Calculated properties

compound & symmetry & functional & E$_{form}$ [eV atom⁻¹] \\
\hline
Cd$_{3}$ZnTe$_{4}$ & Amm2, orthorhombic & HSE06 & -0.59 \\